Within r2SCAN, Cr2Cs3Cl9 in R3m is found to have a formation energy of -1.93 eV atom⁻¹.
Within r2SCAN, Gd3MgH8 in Pm-3m is found to have a formation energy of -0.59 eV atom⁻¹.